Computed values

Q: What does SOGGA give for a neutral Nb vacancy in Ta2NbIr (P42/mmc) (32-atom cell, from the pure elements) (remark: doubtful: it includes the strain energy of another functional's geometry)?
A: The formation energy E_f is 3.91 eV.